DFT results

r2SCAN+rVV10 gives TlAsTe2 in Fd-3m a formation enthalpy of -0.11 eV/atom. DFT (r2SCAN) gives NaAgBa2O4 in P4/mmm a computed band-gap energy of 1.19 eV. DFT (r2SCAN) predicts that Ba3MgZn2Si3 in P-62m has a magnetic moment per atom of 0.00 μB per atom. DFT (r2SCAN) gives CsFeZrTe3 in Cmcm a ρ_calc of 5.55 g/cm^3, an E_coh of 3.86 eV/atom and a density of states at the Fermi level of 0.384 per eV per atom. DFT (PBE) predicts that LaSn in Pm-3m has a ρ_calc of 6.84 g/cm^3, an energy relative to the most stable decomposition products of 162 meV per atom, an E_coh of 4.35 eV/atom and a density of states at the Fermi level of 1.55 per eV per atom. r2SCAN+D3 gives SrZrTeSe2 in Pnma a ρ_calc of 5.55 g/cm^3 and an energy relative to the most stable decomposition products of 39 meV per atom. r2SCAN+rVV10 predicts that MnNi3Sb2 in R-3m has a mean atomic volume of 16.1 Å^3/atom. hybrid DFT (HSE06) gives Ge5As2Te8 in P-3m1 a computed band-gap energy of 0.24 eV. r2SCAN+U predicts that Zn3Cr3O8 in R-3m has a computed band-gap energy of 0.00 eV. DFT (r2SCAN) gives CsLiCd3O4 in Pm a magnetic moment per atom of 0.00 μB per atom. DFT (r2SCAN) predicts that ScMnH8 in P-42m has a magnetic moment per atom of 0.00 μB per atom. r2SCAN+U predicts that K4NiPd3F12 in Im-3m has a formation enthalpy of -2.26 eV/atom. hybrid DFT (HSE06) predicts that ordered ThSe1.5S0.5 in P21/m has a computed direct band gap of 1.16 eV. r2SCAN+rVV10 gives Pb2ScSbO6 in R3 a ρ_calc of 8.47 g/cm^3, an energy relative to the most stable decomposition products of 8 meV per atom and an E_coh of 5.15 eV/atom. DFT (r2SCAN) gives Li2SnCl6 in P-31c a formation enthalpy of -1.55 eV/atom. r2SCAN+rVV10 gives KPb2I5 in I4/mcm a mean atomic volume of 37.9 Å^3/atom.